Calculated properties

| crystal | space group | case | functional | result |
|---|---|---|---|---|
| Ca2Al3C4 | R-3m | - | r²SCAN | magnetic moment per atom 0.00 μ_B/atom |
| monoclinic K2BiNi3O8 | P21/c | temperature: 300 | Boltzmann equation in PET-OMat, on a structure that the potential relaxed and DFT didn't | average κL at 300 K (MLIP, BTE) 1.23 W/(m·K); κL along the highest-κL direction (BTE, MLIP, 300 K) 1.68 W/(m·K); min. principal κL (300 K, BTE, MLIP) 0.40 W/(m·K); MLIP-based Boltzmann-transport lattice thermal conductivity anisotropy (highest/lowest direction) at 300 K 4.22; average isotopically pure lattice thermal conductivity at 300 K (BTE, machine-learning potential) 1.24 W/(m·K); average phonon linewidth-to-frequency ratio at 300 K from the Boltzmann transport equation with a machine-learned interatomic potential 3.70 % |
| LiMg4Cu4Ge4 | P-43m | - | r2SCAN+rVV10, for the best-conducting or the mean polarisation | lowest plasmon energy for the electric field along the most conductive direction or averaged over directions 1.98 eV |
| B1 AgF | - | - | HSE06 | hole Fermi surface complexity factor (HSE06) 34.2; smallest eigenvalue of the HSE06 hole effective mass tensor 1.55 mₑ; HSE06 hole effective mass along the heaviest direction 1.55 mₑ; smallest HSE06 direct gap between the top two valence bands near the band edge 0.01 eV; assured hole complexity factor calculated with the HSE06 hybrid functional 17.1; assured HSE06 hole DOS effective mass 10.15 mₑ |
| BeSiSe3 | Cc | - | r²SCAN | E_form -0.59 eV per atom |
| orthorhombic Zn3AlPS3 | Amm2 | (124) facet | r²SCAN | surface energy σ 0.67 J/m^2 |
| rhombohedral Cs6CdIn6Sn6 | R-3 | (11-20) facet | r²SCAN | surface energy σ 0.16 J/m^2 |
| orthorhombic Sb2Te3 | Pnma | temperature: 600, bands: hse06, doping: 19 | Boltzmann transport at a constant relaxation time (r2SCAN's bands fitted to HSE06's, with spin-orbit coupling) | p-type Seebeck coefficient S (10¹⁹ cm⁻³, 600 K, CRTA) 290 μV K⁻¹; hole conductivity effective mass at 600 K and a carrier concentration of 10¹⁹ cm⁻³ 0.35 mₑ; Fermi surface complexity factor at a hole concentration of 10¹⁹ cm⁻³ and 600 K 1.6; maximum p-type power factor at 600 K (τ = 10 fs) 13.2 μW/(cm K²); maximum p-type power factor along the best axis at 600 K (τ = 10 fs) 17.2 μW/(cm K²); thermoelectric power factor (PF) anisotropy ratio, best/worst axis, with hole doping optimised for the best axis (T = 600 K) 1.5 |
| Ta3W2B12 | R-3m | - | r²SCAN | incompressibility 318 GPa |
| monoclinic PtGa2O5 | C2/m | - | r²SCAN | atomic volume 12.2 Å^3/atom |
| Rb2Si4O9 | P-1 | - | HSE06 | HSE06-calculated position of the strongest infrared absorption line 1004 cm^-1; integrated molar absorption coefficient of the strongest IR line at the HSE06 level 1399 km/mol per formula unit; HSE06 total integrated infrared absorption intensity per unit volume 34.53 km/mol per Å³; relative contribution of the most intense peak to the total infrared intensity at the HSE06 level 15 %; maximum phonon frequency ω_max at Γ (HSE06, no NAC) 1149 cm^-1 |
| Nb9AuIn | I4mm | - | r²SCAN | magnetic moment per atom 0.00 μ_B/atom |